Calculated properties

1. Ce2O2S (P-3m1): GGA-PBEsol (remark: doubtful: the smearing may have much effect on the result) total magnetic moment per atom 0.40 μ_B/atom
2. La3RuTe2 (I4/mmm), Ba substitutional on La (Ba_La) (6-fold site), on 1 of 15 sublattice sites: r2SCAN meta-GGA density of states N(E) averaged over approximately E_F ± 0.4 eV 0.461 states/eV per atom
3. Ti5Ru (P63/mmc): HSE06 hybrid DFT (remark: doubtful: it includes the strain energy of another functional's geometry) E_form -0.19 eV atom⁻¹
4. Pt2Pd5Al (Pbam), neutral Al vacancy, 32-atom cell: WC density of states N(E) averaged over approximately E_F ± 0.4 eV 1.152 states/eV per atom
5. Hf3Cu (P4/mmm), Zr substitutional on Hf (Zr_Hf) (13-fold site), on 1 of 24 sublattice sites: GGA-PBEsol density of states N(E) averaged over approximately E_F ± 0.4 eV 0.868 states/eV per atom
6. La2CrO6 (C2/c), (001) surface, 8.0 Å film: r2SCAN meta-GGA conduction band minimum below the vacuum level 2.91 eV
7. Li2ZnGeO4 (Pmn21), (010) surface, 11.0 Å film: HSE06 hybrid DFT average nearest-neighbor distance 1.819 Å, film thickness (nucleus to nucleus) 8.936 Å, shortest interatomic contact 1.747 Å
8. In2GaAsSb2 (I-4m2), neutral Ga-on-Sb antisite, 30-atom cell, from the pure elements: N12 (remark: doubtful: it includes the strain energy of another functional's geometry) formation enthalpy 1.38 eV
9. ScIn2GaN4 (R3m), Cd substitutional on In (Cd_In) (site 2 of 2), on 1 of 8 sublattice sites: r2SCAN meta-GGA unit-cell parameter a 3.200 Å, c-axis lattice parameter 31.20 Å, average nearest-neighbor distance at the 6-coordinate dopant site 2.361 Å, change in cell volume per atom 0.332 %
10. Mg2FeCo3 (R-3m), Ga substituting for Co, 1 in 12: GGA-PBEsol (remark: doubtful) net spin magnetisation per cell 21.39 Bohr magnetons
11. PtAuBi2 (R-3m), neutral vacant Bi site (Va_Bi), 28-atom simulation cell: HSE06 hybrid DFT density of states N(E) averaged over approximately E_F ± 0.4 eV 0.393 states/eV per atom
12. TaCrN (P31m): GGA-PBEsol V/N 11.3 Å3/atom
13. AgGaOS(001) slab (P21/c), 11.6 Å thick film: vdW-DF2 (remark: doubtful: it includes the strain energy of another functional's geometry) surface energy γ 0.49 J/m2
14. Te2Se, sheet: HISS (remark: doubtful) ionisation energy 6.18 eV
15. Sr2Ag2In, slab model of the (101) surface, thickness t ≈ 9 Å (ordered-cell indices), Na substitution at the outermost Sr sites: HSE06 hybrid DFT computed E_g 0.00 eV
16. ScCu4P2 (P42/mnm), neutral vacant Sc site (Va_Sc), 28-atom host supercell, chemical potentials taken from the elemental phases: PET-OMat-S (machine-learned potential) formation enthalpy 3.14 eV
17. MgHg4STe4 (Imm2), neutral S vacancy, 50-atom cell: HISS computed maximum bandgap in the neighbourhood of the Fermi energy 1.077 eV, computed energy separation between the highest filled and lowest empty states 1.077 eV
18. chalcopyrite CuBS2, Ge substitutional on Cu (Ge_Cu), on 1 of 8 sublattice sites: r2SCAN meta-GGA (remark: doubtful) net spin magnetisation per cell 0.407 Bohr magnetons, largest local spin magnetic moment μ_spin 0.102 Bohr magnetons
19. Sr3MoO6 (R-3), neutral vacant O site (Va_O) (site 1 of 2), 40-atom host supercell, chemical potentials taken from the elemental phases: r2SCAN meta-GGA formation enthalpy 5.41 eV
20. TiMo2W3PtAl (P1): r2SCAN-L V/N 15.7 Å3/atom
21. WAlN2 (P3m1), neutral N self-interstitial (N_i), 32-atom simulation cell: HSE06 hybrid DFT density of states N(E) averaged over approximately E_F ± 0.4 eV 0.123 states/eV per atom
22. Zr3TiMoC5 (Cm), neutral B interstitial, 30-atom cell: r2SCAN meta-GGA density of states N(E) averaged over approximately E_F ± 0.4 eV 0.239 states/eV per atom
23. Ga3Al2N2P3 (Cm), (010) surface, 7.1 Å film: HSE06 hybrid DFT surface energy γ 0.82 J/m2
24. Na4Zn2FeCuF12 (Cm): optPBE-vdW density of states N(E) averaged over approximately E_F ± 0.4 eV 0.338 states/eV per atom, spin polarization ratio near the Fermi energy -29.59 %, largest local spin magnetic moment μ_spin 3.861 Bohr magnetons
25. YZrN2(110) slab (P4/mmm), 9.4 Å thick film: r2SCAN meta-GGA (remark: doubtful) work function 1.70 eV
26. CdZn2Se3, neutral Zn vacancy in a sheet, 36-atom cell, from the pure elements: r2SCAN+SOC (remark: doubtful: it includes the strain energy of another functional's geometry) formation enthalpy 2.61 eV
27. YAu2Al4Si (P4/nmm), Cu substituting for Au (5-fold site), 1 in 8: r2SCAN+D3(BJ)-ATM+SOC ΔE_sub 0.95 eV
28. Sr8Cd2In2Sn3Si (Fmm2): r2SCAN meta-GGA E_form -0.59 eV atom⁻¹
29. NiAuIn4 (P4/mmm), neutral vacant Au site (Va_Au), 24-atom simulation cell: r2SCAN meta-GGA average outward relaxation of the first-neighbor shell around the defect -0.103 Å, maximum displacement of a host atom from its unrelaxed position 0.103 Å
30. Au3Bi5Sb(10-10) slab (P31m), 17.6 Å thick film: HSE06 hybrid DFT density of states N(E) averaged over approximately E_F ± 0.2 eV 0.418 states/eV per atom
31. Ta2MoGe2Si4(001) slab (C2), 19.8 Å thick film: HSE06 hybrid DFT computed E_g 0.00 eV
32. Cu8GaGe2 (Immm): HSE06 hybrid DFT E_form -0.03 eV atom⁻¹